Computed values

According to r²SCAN, Sr2Mo2O7 (space group R3m) has a largest atomic moment of 0.60 μB, a magnetisation of 0.16 T, a size of the spin polarisation at Fermi level of 100 % and a lead of parallel spins over the best other order of 10 meV per magnetic atom.

Measurements on CdTe (F-43m) find a thermal conductivity of 6.3 W/(m K). According to r2SCAN+rVV10, zinc-blende CdTe (space group F-43m) (temperature: 300) has a lattice thermal conductivity along c at 300 K by the Boltzmann equation in r2SCAN of 5.60 W/(m K).

According to r²SCAN, ZrTi2Fe2Rh3Sn3 (space group P3m1) has a shear modulus of 62 GPa and a Young's modulus of 164 GPa.

According to r2SCAN+rVV10, Bi2Sn2Te5 (space group P-3m1) has a volume of 34.1 Å³/atom.

According to HSE06 fit to orders, Ca2RuSbO7 (space group Imma) (transition: Néel) has a mean-field Néel temperature by the fit to orders in HSE06 of 59 K, a Curie-Weiss temperature by the fit to orders in HSE06 of -79 K, a magnon bandwidth by the fit to orders in HSE06 of 11 meV and a magnon speed by the fit to orders in HSE06 of 7.7 km/s.

According to r2SCANh, Cs3RuO2 (space group P4_2/mnm) has a calculated band gap of 1.38 eV.

According to r²SCAN, the (331) surface of ScNi2 (space group Fd-3m) (no spin) has a surface energy of 2.08 J/m2.

At the r²SCAN level, Pb2OI2 (space group C2/m) shows an electronic permittivity by r2SCAN of 5.98.